Computed values

- HfWVC2 (space group No. 160): SCAN (remark: doubtful: it includes the strain energy of another functional's geometry) ΔEf -0.46 eV atom⁻¹
- MgCdZn2O4 (space group R3m): MACE-MPA-0+D3(BJ) (machine-learned potential) ΔEf -1.75 eV atom⁻¹
- SnCd3O4 (space group No. 156): DFT-PBE (remark: doubtful: it includes the strain energy of another functional's geometry) ΔEf -0.98 eV atom⁻¹
- ruthenium monosilicide (space group No. 225): AM05 ΔEf 0.00 eV atom⁻¹ [observed: RuSi (phase not stated): formation enthalpy -84.5 kJ/mol (298 K)]
- SnGe2C3 (space group No. 9), Cc-ordered: DFT-PBEsol ΔEf 0.53 eV atom⁻¹
- SnPb2CGe2 (space group P3m1): vdW-DF-C09 ΔEf 0.74 eV atom⁻¹
- K4InTaCl12 (space group No. 166): DFT (r2SCAN) (remark: doubtful: it includes the strain energy of another functional's geometry) ΔEf -1.85 eV atom⁻¹
- MnPdNi6 (space group No. 123): DFT-PBEsol ΔEf -0.01 eV atom⁻¹
- KBa4Sb3O (space group I4/mcm): DFT-PBEsol ΔEf -1.47 eV atom⁻¹
- ZrTaC2 (space group P2/m): PBE+rVV10L (remark: doubtful: it includes the strain energy of another functional's geometry) ΔEf -0.84 eV atom⁻¹
- In4AlN2Sb3 (space group R3m): DFT-PBE ΔEf 0.27 eV atom⁻¹
- ordered BaZr0.5Hf0.5O3 (space group No. 123): MACE-MPA-0 (machine-learned potential) ΔEf -3.45 eV atom⁻¹
- GaAl5N3As3 (space group No. 156): DFT (LDA) (remark: doubtful: it includes the strain energy of another functional's geometry) ΔEf -0.69 eV atom⁻¹
- ordered In0.6Al0.4As (space group No. 160): DFT-PBE ΔEf -0.31 eV atom⁻¹
- ordered Na0.5Li0.5MnSe2 (space group No. 6): MACE-MPA-0 (machine-learned potential) ΔEf -0.58 eV atom⁻¹
- AgCu2In (space group F-43m): RPBE (remark: doubtful: it includes the strain energy of another functional's geometry) ΔEf 0.12 eV atom⁻¹
- Al3P2As (space group No. 44): DFT-PBEsol ΔEf -0.52 eV atom⁻¹
- BaPbRu2O6 (space group No. 44): DFT (LDA) ΔEf -1.68 eV atom⁻¹
- CdNiV2O6 (space group No. 1): PBE+U ΔEf -2.00 eV atom⁻¹
- HfNbO4 (space group No. 31): DFT-PBEsol (remark: doubtful: it includes the strain energy of another functional's geometry) ΔEf -3.11 eV atom⁻¹
- ordered Ba0.5Ca0.5SnO3 (space group No. 123): WC (remark: doubtful: it includes the strain energy of another functional's geometry) ΔEf -2.23 eV atom⁻¹
- In2NBr (space group No. 187): DFT (LDA) ΔEf -0.19 eV atom⁻¹
- Ta2Nb3C5 (space group R-3m): DFT (LDA) ΔEf -0.70 eV atom⁻¹
- YScTaNbO8 (space group P2): DFT (LDA) (remark: doubtful: it includes the strain energy of another functional's geometry) ΔEf -3.54 eV atom⁻¹